First-principles data

tetragonal Co$_{3}$Ga (space group I4/mmm)
functional: r2SCAN
magnetic moment per atom: 1.24 μ_B/atom